DFT (PBEsol) gives LaZnGa2 [No. 166] a θD^el of 303.1 K.
HSE06 hybrid DFT gives CdSnZn2Te4 [No. 12] a θD^el of 216.4 K.
DFT (PBEsol) predicts that ZnCdAt4 [No. 17] (superlattice, 2/2 stacking) has a θD^el of 86.34 K.
LDA+U gives CdSnSeO6 [No. 149] a θD^el of 426.2 K.
DFT (PBEsol) predicts that In5N3As2 [No. 5] has a θD^el of 295.1 K.
SevenNet-l3i5 (machine-learned potential) predicts that Li2CdSiSe3Te [Cm] has a θD^el of 191.2 K.
DFT (PBEsol) gives LaPtAsO6 [No. 149] a θD^el of 399.4 K.
DFT (PBEsol) gives ScSi2TaO8 [No. 119] a θD^el of 682.9 K.
PET-MAD-S 1.6 (machine-learned potential) predicts that Mg2CdZnSe4 [No. 25] has a θD^el of 239.7 K.
DFT (PBEsol) predicts that TiNb2Si6 [C222] has a θD^el of 707.4 K.
MACE-MPA-0 (machine-learned potential) predicts that BaSrNb4O12 (SBN50) [No. 10] has a θD^el of 429.1 K.
HSE06 hybrid DFT gives KLuIn2Br6 [R3] a θD^el of 90.03 K.
HSE06 hybrid DFT predicts that Ti2Rh2SbAs [No. 115] has a θD^el of 372.8 K.
DFT (PBEsol) predicts that RbBe2F5 [C2] has a θD^el of 291.8 K.
DFT (PBEsol) predicts that Ti3InN [No. 65] has a θD^el of 446.7 K.
PET-OMat-S (machine-learned potential) predicts that Al3Ga2PAs4 [Imm2] has a θD^el of 371.8 K.